DFT results

bare Ru(0001) versus amorphous Si3N4 with 4.3 NH2 and 4.3 NH per nm², initial uptake of bis(ethylcyclopentadienyl)ruthenium after the inhibitor 3-hexyne (100 Pa; a full layer wherever it stays), precursor pressure at the surface 10 Pa | transition-state theory on optB88-vdW//r2SCAN+rVV10 (no better than guessing on published processes) (remark: r2SCAN+rVV10 missed its lab check on sticking probabilities; first steps on ideal surfaces, not a film's selectivity; one patch of a glass that a learned potential made; the slab has a lower form; this approach missed its lab check on selectivity; uptake on Ru(0001) is rough; uptake on Si3N4 is rough) | log10(R_Ru(0001)/R_Si3N4) for uptake at 150 °C: 3.1 | log10(R_Ru(0001)/R_Si3N4) for uptake at 250 °C: 2.5 | log10(R_Ru(0001)/R_Si3N4) for uptake at 350 °C: 2.1
amorphous In-Ga-Zn oxide (In:Ga:Zn = 1:3:2), O atom (bonded to 2 Ga and 2 Zn at 1.90 to 2.03 Å), defect-free, quenched sample 7 | r2SCAN with semicore states (remark: such values missed their lab check; a learned potential made the glass) | ¹⁷O C_Q: -2.04 MHz
lone Hf atom on a substrate-free h-BN monolayer having a single vacancy at an B site, at the highest point of the minimum-energy path through the sheet | r2SCAN+rVV10 | distortion energy of the sheet: 1.88 eV
splitting of the silicon model compound SiH(SiH3)(OH)-SiH3 at the Si-Si bond by the HF2⁻ anion in water, 3 additional explicit water molecules, 1 M etchant, associative mechanism | LC-ωPBE-D3(BJ)/SMD//B3LYP-D4 (remark: this method missed its lab check) | free energy of the product complex with respect to the isolated reactants at 25 °C: -86.6 kJ mol⁻¹
Cu2O(100) model of the Cu native oxide, with 5.6 bridging OH sites per nm², reaction butanal → butanal* (bound by its C and its O), A = 1.43 nm², P = 10 Pa | transition-state theory on optB88-vdW//r2SCAN+rVV10 (remark: r2SCAN+rVV10 missed its lab check on sticking probabilities; the product can fall back, so it assumes a further step that takes 1 s) | log10(net TOF / s⁻¹) at 150 °C, without competing reactions: -6.2 | log10(net TOF / s⁻¹) at 250 °C, without competing reactions: -7.8 | log10(net TOF / s⁻¹) at 350 °C, without competing reactions: -8.9 | log10(net TOF / s⁻¹) at 450 °C, without competing reactions: -9.7
the aqueous cleavage of the Si-N bond of SiF3-NH2 (a cluster model of silicon nitride) by water, 3 further explicit waters, in pure water, associative path | DLPNO-CCSD(T)/CBS//B3LYP-D4 plus ωB97M-V/SMD solvation (remark: this method missed its lab check; in ωB97M-V/SMD it lies below a neighboring minimum, so is no barrier from that side) | Gibbs free energy of the second transition state (H transfer) relative to the separated reactants at 25 °C: 26.4 kJ mol⁻¹ | G(TS3, 2 H transfers) − ΣG(isolated reactants) at 25 °C: 25.5 kJ mol⁻¹
amorphous HfO2 with 6.7 OH per nm², reaction O-H* + Ru(tmm)(CO)3 → O-Ru(CO)3(tmm·H)* (Ru(tmm)(CO)3 = tricarbonyl(trimethylenemethane)ruthenium) at a full inhibitor layer of trimethoxy(propyl)silane (bound by Si(nPr)(OMe)3 + H* → SiC5H13O2* + CH4O; 2.5 per nm²), less one molecule per cell,, 1.19 nm² cell | r2SCAN+rVV10 (remark: not checked against measurements; one patch of a glass that a learned potential made) | ΔE‡ relative to the separated reactants: 0.81 eV | E_TS − E_IS, with the adsorbed state as initial state (IS): 1.51 eV | shift of the transition-state energy by the inhibitor, inhibited less uninhibited surface, each at its best site: 0.51 eV
gas-phase ion-pair formation e⁻ + Ni(CO)(PMe3) → Ni(CO)⁻ + PMe3⁺ + e⁻ | B2GP-PLYP-D3(BJ)//ωB97X-D3(BJ) (remark: not checked against measurements) | thermodynamic threshold energy at 0 K: 9.18 eV
pristine iridium (111) substrate, Cl atom (in AlCl2; bonded to Al) of the adsorbed product of the step AlCl3 → AlCl2* + Cl*, at a coverage of 0.98/nm² | r2SCAN ΔSCF on r2SCAN+rVV10 geometries (remark: its lab check passed, but had no case like this; the product may have lower forms) | Cl 2p3/2 binding energy (referenced to the Fermi level, calibrated to one measured line): 198.30 eV
isolated Si⁰–Cl⁰ atom pair, lowest-energy state found, classical scattering from the repulsive branch, as a function of c.m. collision energy | scalar-relativistic Hartree-Fock (remark: not checked against measurements) | momentum-transfer cross section at 100 eV: 3.21 Å² | momentum-transfer cross section at 300 eV: 1.69 Å² | momentum-transfer cross section at 1000 eV: 0.748 Å² | momentum-transfer cross section at 3000 eV: 0.311 Å²
bare Co(0001) vs. a-SiO2 (4.1 OH/nm²), initial uptake of HfCl4 with no inhibitor, precursor pressure at the surface 10 Pa | transition-state theory on optB88-vdW//r2SCAN+rVV10 (no better than guessing on published processes) (remark: r2SCAN+rVV10 missed its lab check on sticking probabilities; first steps on ideal surfaces, not a film's selectivity; one patch of a glass that a learned potential made; the limits are for a further step that takes 1 s or no time; the slab has a lower form; this approach missed its lab check on selectivity; uptake on Co(0001) may be too high) | lower bound on log10(r_uptake on Co(0001) / r_uptake on SiO2) at 350 °C: -2.0 | upper estimate of log10 of the uptake rate on Co(0001) relative to SiO2 at 350 °C: 0.1
third activated complex of the reaction in which H3PO4 splits the yttrium–oxygen bond of YCl2(H2O)-OY(OH)2(H2O) (a cluster mimicking Y2O3) in aqueous solution, 3 further explicit waters, etchant at 1 mol/L, a path on which the metal first binds the new group; at this point: Y-O breaks | B3LYP-D4/C-PCM | Y–O_LG distance (LG: leaving group): 3.133 Å | modulus of the imaginary frequency ω_i: 102 cm⁻¹